HSE06 on r2SCAN geometries run on amorphous In-Ga oxide (In:Ga = 1:5), Ga atom (bonded to 5 O at 1.88 to 2.00 Å) (the lower in coupling of 2 such), defect-free, quenched sample 5 (remark: such values missed their lab check; a learned potential made the glass) finished: ⁷¹Ga quadrupole coupling C_Q (eQV_zz/h) = 10.2 MHz
DFT (r2SCAN) run on amorphous ternary oxide containing gallium and zinc in a mole ratio of 5 to 1, Ga atom (bonded to 5 O; 2.73 Å from the defect) at interstitial H (charge -1; as H on metal; nearest metals Ga at 1.6 Å, Ga at 2.7 Å, Ga at 3.2 Å, Ga at 3.2 Å and Zn at 3.4 Å) (remark: such values missed their lab check; a learned potential made the glass; usually not the lowest form at this charge; includes a lasting rearrangement of the glass) finished: ⁷¹Ga quadrupole coupling C_Q (eQV_zz/h) = -24.1 MHz, asymmetry ηQ of the quadrupole coupling tensor = 0.77
HSE06 on r2SCAN geometries run on amorphous multicomponent oxide with In, Ga and Zn cations in a mole ratio of 1:4:1, Ga atom (bonded to 4 O; 3.99 Å from the defect) at an O vacancy (charge +2; the missing O was bonded to 2 Ga and 1 Zn; nearest metals Ga at 2.1 Å, Ga at 2.4 Å, Ga at 2.8 Å, Ga at 3.0 Å and Zn at 3.2 Å) (remark: such values missed their lab check; a learned potential made the glass) finished: ⁷¹Ga quadrupole coupling C_Q (eQV_zz/h) = -17.9 MHz
HSE06 on r2SCAN geometries run on amorphous Ga-Zn oxide (Ga:Zn = 2:1), Ga atom (bonded to 4 O; 3.51 Å from the defect) at an O vacancy (charge 0; the missing O was bonded to 2 Ga and 1 Zn; nearest metals Ga at 1.7 Å, Zn at 1.7 Å, Ga at 2.4 Å, Ga at 3.2 Å and Ga at 3.5 Å) (remark: such values missed their lab check; a learned potential made the glass) finished: ⁷¹Ga quadrupole coupling C_Q (eQV_zz/h) = 26.5 MHz
HSE06 on r2SCAN geometries run on amorphous ternary oxide containing gallium and zinc in a mole ratio of 1 to 1, Ga atom (bonded to 4 O; 3.54 Å from the defect) at an O vacancy (charge 0; the missing O was bonded to 2 Ga and 1 Zn; nearest metals Ga at 1.4 Å, Zn at 1.9 Å, Ga at 2.0 Å, Ga at 3.3 Å and Ga at 3.4 Å) (remark: such values missed their lab check; a learned potential made the glass) finished: ⁷¹Ga quadrupole coupling C_Q (eQV_zz/h) = -10.2 MHz